| Compound | Space group | Case | Method | Electron affinity χ [eV] |
|---|---|---|---|---|
| F₂Mg(110) | Pa3̄ | outermost layer F, subsurface Mg₂F₂, from the bulk band edges | r²SCAN | 1.10 |